An Os_Ga center in gallium(III) nitride (charge +3, spin 1, about C3v symmetry, nucleus: Ga with 4 N at 1.93 to 2.00 Å, 5.18 Å from the atom with the most spin) was studied in DFT-HSE06 (remark: the isotropic part lacks core polarization), where its principal value of A(⁶⁹Ga) closest to zero equals -1.70 MHz, its ⁶⁹Ga A-tensor eigenvalue of intermediate magnitude equals -1.70 MHz and its ⁶⁹Ga principal hyperfine coupling constant (largest in magnitude) equals -1.80 MHz.

Within DFT-HSE06, Nb on Ga's site in zinc-blende GaP (F-43m) (charge +1, spin 1/2, about D2d symmetry, nucleus: Ga with 4 P at 2.35 to 2.41 Å, 3.88 Å from the atom with the most spin, mean of 4 alike) (remark: the isotropic part lacks core polarization) is found to have a principal value of A(⁶⁹Ga) closest to zero of 2.54 MHz, a ⁶⁹Ga A-tensor eigenvalue of intermediate magnitude of 4.87 MHz and a ⁶⁹Ga principal hyperfine coupling constant (largest in magnitude) of 4.94 MHz.